DFT results

We ran r²SCAN on UON (Pnma, #62) and found that its hole effective mass along the c axis is 3.3 mₑ, its b-axis hole effective mass is 4.0 mₑ and its effective mass of holes in the a direction is 29 mₑ. When C15H15Cl5Cu5N3S3 (Cm, #8) is calculated with r2SCAN+rVV10, the mean atoms-in-molecules (AIM) charge on N is -1.35 e, the mean atoms-in-molecules (AIM) charge on H is 0.21 e, the mean atoms-in-molecules (AIM) charge on Cu is 0.55 e, the mean atoms-in-molecules (AIM) charge on C is 0.17 e, the mean atoms-in-molecules (AIM) charge on S is -0.31 e and the mean atoms-in-molecules (AIM) charge on Cl is -0.68 e. We ran r2SCAN+rVV10 on AgTeSe4 (P2/c, #13) and found that its elastic tensor component C46 is 1.8 GPa. We ran r²SCAN on Eu2BiInO7 (Imma) and found that its Nv at 300 K is 1.7e+20 cm^-3, its energy offset ΔE to the next same-spin valence band is 0.00 eV and its ΔE to VB top of opposite spin is 0.09 eV. When ScCuSi2 (Cmcm) is calculated with r²SCAN, the average atomic basin volume of scandium from Bader analysis is 11.4 Å3, the average atomic basin volume of copper from Bader analysis is 15.0 Å3 and the average atomic basin volume of silicon from Bader analysis is 17.5 Å3. We ran r²SCAN on Ni9CuZn2 (P4/mmm) and found that its μ0M is 0.41 T and its electron spin polarisation at εF is -44 %. When Mg5Rh2Ir (I4/mmm, #139) is calculated with r²SCAN, the Re εr at 633 nm wavelength is -8.8 and the dielectric loss factor ε″ at 633 nm wavelength is 20. We ran r²SCAN on SrRhGeH (P4/nmm, #129) and found that its formation enthalpy is -0.78 eV per atom. We ran r²SCAN on NaAm3Ti2Sb2O14 (C2/m, #12) and found that its magnetization M is 0.82 μB per atom. We ran r²SCAN on CaMgNi2Ge2 (P-3m1, #164) and found that its absorptive part of the interband relative permittivity at 3 eV is 6.9 and its absorptive part of the interband relative permittivity at 5 eV is 8.8. We ran r²SCAN on Ti3Au4Al2 (P-3m1) and found that its formation enthalpy is -0.45 eV per atom. We ran r2SCAN+rVV10 on ZrI2 (P-1, #2) and found that its CB effective mass mn* within the layers is 5.6 mₑ, its n-type DOS effective mass is 5.6 mₑ, its electron effective density of states (Nc) at 300 K is 3.3e+20 cm^-3, its energy separation to the next conduction band of the same spin is 0.02 eV, its hole effective mass is 8.0 mₑ and its in-plane hole effective mass m*h,∥ is 5.9 mₑ. We ran r2SCAN+rVV10 on Rh2SbTe2 (P63/mmc, #194) and found that its mean atomic volume is 22.1 Å^3/atom. When CsRb2GaAs2 (Ibam, #72) is calculated with r2SCAN+rVV10, the average electron effective mass is 0.19 mₑ. We ran r²SCAN on BaPdAl9 (P63/mmc, #194) and found that its formation enthalpy is -0.30 eV per atom. We ran r²SCAN on Li2NiSi3 (P63/mmc, #194) and found that its spectral reflectance R(λ) at 450 nm is 58 %, its spectral reflectance R(λ) at 550 nm is 59 %, its spectral reflectance R(λ) at 633 nm is 61 % and its spectral reflectance R(λ) at 650 nm is 60 %.